Cs₂La₂SeSTe₂ [Pm]
functional: HSE06
mixing energy relative to LaCsSeTe and LaCsSTe in the R3m structure: 1.325 meV/atom